First-principles data

[rev-vdW-DF2] CH₃C(O)CHC(CH₂)O* dissociation to CH₃CCHC(CH₂)O* and O* on the Co/Si-terminated CoSi(100) surface with 15.4 preadsorbed Si atoms per nm², periodic surface cell of 1.17 square nanometres (remark: the surface itself rearranges; the layer rearranges into a higher form than its reference, and a lower one may exist): C-O distance in the transition state (breaking bond) = 1.91 Å, magnitude of the transition state's imaginary frequency (rigid slab) = 345 cm-1, net Bader charge on the adsorbate in the transition state = -3.18 e, zero-point correction to the forward barrier = -0.09 eV
[rev-vdW-DF2] cyclo[C(CH₂CH₃)(O)CHCHCHCH]* → EtCp* + O* on Mo(110): C-O distance in the transition state (breaking bond) = 1.80 Å, magnitude of the transition state's imaginary frequency (rigid slab) = 396 cm-1, net Bader charge on the adsorbate in the transition state = -1.66 e, zero-point correction to the forward barrier = -0.05 eV
[rev-vdW-DF2] bond-breaking step that turns adsorbed HCHO into adsorbed CH₂ plus oxygen adatom on Ni/Si-terminated NiSi(111): C-O distance in the transition state (breaking bond) = 2.04 Å, magnitude of the transition state's imaginary frequency (rigid slab) = 436 cm-1, net Bader charge on the adsorbate in the transition state = -1.89 e, zero-point correction to the forward barrier = -0.09 eV
[rev-vdW-DF2] the reaction HCOOH* → HCO* + OH* on Ru(10-11): C-O distance in the transition state (breaking bond) = 1.92 Å, magnitude of the transition state's imaginary frequency (rigid slab) = 303 cm-1, net Bader charge on the adsorbate in the transition state = -0.70 e, zero-point correction to the forward barrier = -0.06 eV
[rev-vdW-DF2] decomposition of surface-bound CH₃C(O)O to surface-bound CH₃CO and oxygen adatom on Ir(211): C-O distance in the transition state (breaking bond) = 1.83 Å, magnitude of the transition state's imaginary frequency (rigid slab) = 321 cm-1, net Bader charge on the adsorbate in the transition state = -0.83 e, zero-point correction to the forward barrier = -0.07 eV
[rev-vdW-DF2] decomposition of surface-bound CH₂C(O)CHC(C)O to surface-bound CH₂C(O)CHCC and oxygen adatom on Co(0001): C-O distance in the transition state (breaking bond) = 1.89 Å, magnitude of the transition state's imaginary frequency (rigid slab) = 430 cm-1, net Bader charge on the adsorbate in the transition state = -2.03 e, zero-point correction to the forward barrier = -0.08 eV
[rev-vdW-DF2] the reaction CHOH* → CH* + OH* on Si-terminated TaSi2(10-12): C-O distance in the transition state (breaking bond) = 1.96 Å, magnitude of the transition state's imaginary frequency (rigid slab) = 385 cm-1, net Bader charge on the adsorbate in the transition state = -1.54 e, zero-point correction to the forward barrier = -0.06 eV
[rev-vdW-DF2] reaction cyclo[C(CH3)(O)CHCHCHCH]* → (MeCp)* + O* on Rh(211): C-O distance in the transition state (breaking bond) = 1.93 Å, magnitude of the transition state's imaginary frequency (rigid slab) = 295 cm-1, net Bader charge on the adsorbate in the transition state = -0.66 e, zero-point correction to the forward barrier = -0.03 eV
[rev-vdW-DF2] CH₂OH* → CH₂* + OH* on Cu(111): C-O distance in the transition state (breaking bond) = 2.02 Å, magnitude of the transition state's imaginary frequency (rigid slab) = 373 cm-1, net Bader charge on the adsorbate in the transition state = -0.62 e, zero-point correction to the forward barrier = -0.12 eV
[rev-vdW-DF2] the reaction CH3C(CH3)O* → CH3CCH3* + O* on W(110): C-O distance in the transition state (breaking bond) = 1.98 Å, magnitude of the transition state's imaginary frequency (rigid slab) = 207 cm-1, net Bader charge on the adsorbate in the transition state = -1.08 e, zero-point correction to the forward barrier = -0.06 eV
[rev-vdW-DF2] bond-breaking step that turns adsorbed CH₃C(CH)O into adsorbed CH₃CCH plus oxygen adatom on Al/Rh-terminated RhAl(110): C-O distance in the transition state (breaking bond) = 1.94 Å, magnitude of the transition state's imaginary frequency (rigid slab) = 396 cm-1, net Bader charge on the adsorbate in the transition state = -1.57 e, zero-point correction to the forward barrier = -0.09 eV
[rev-vdW-DF2] CHOH* → CH* + OH* on Pt(111): C-O distance in the transition state (breaking bond) = 2.22 Å, magnitude of the transition state's imaginary frequency (rigid slab) = 298 cm-1, net Bader charge on the adsorbate in the transition state = -0.32 e, zero-point correction to the forward barrier = -0.08 eV
[rev-vdW-DF2] the reaction CO* → C* + O* on Al/Ni-terminated NiAl(110): C-O distance in the transition state (breaking bond) = 1.81 Å, magnitude of the transition state's imaginary frequency (rigid slab) = 441 cm-1, net Bader charge on the adsorbate in the transition state = -2.38 e, zero-point correction to the forward barrier = -0.06 eV
[rev-vdW-DF2] dissociation of adsorbed HCO into adsorbed CH and O on Mo/Si-terminated tetragonal MoSi₂(110): C-O distance in the transition state (breaking bond) = 1.97 Å, magnitude of the transition state's imaginary frequency (rigid slab) = 347 cm-1, net Bader charge on the adsorbate in the transition state = -2.17 e, zero-point correction to the forward barrier = -0.07 eV
[rev-vdW-DF2] the reaction CH3O* → CH3* + O* on Si-terminated ZrSi2(021) (axes c < a < b): C-O distance in the transition state (breaking bond) = 2.04 Å, magnitude of the transition state's imaginary frequency (rigid slab) = 439 cm-1, net Bader charge on the adsorbate in the transition state = -1.15 e, zero-point correction to the forward barrier = -0.12 eV
[rev-vdW-DF2] surface reaction COOH_ads → CO_ads + OH_ads on tetragonal WSi₂(112), Si termination: C-O distance in the transition state (breaking bond) = 1.69 Å, magnitude of the transition state's imaginary frequency (rigid slab) = 245 cm-1, net Bader charge on the adsorbate in the transition state = -0.89 e, zero-point correction to the forward barrier = -0.06 eV